DFT results

rhombohedral CuNiAlBr₆ (R3, #146); r²SCAN (remark: the magnetic order is undecided); maximum local moment m_max: 1.53 Bohr magnetons; magnetization: 0.10 T; ferromagnetic stabilization energy relative to the lowest competing magnetic order: -1 meV per magnetic atom
hexagonal CaY₄Sb₄Te (P6₃mc, #186); r²SCAN; ΔH_f: -1.46 eV/atom
hexagonal CaPd₃AlSi (P-6m2, #187); r²SCAN; magnetic moment per atom: 0.00 μB/atom
orthorhombic Mn₂AlO₆ (Pbcn, #60); r²SCAN; ΔH_f: -2.17 eV/atom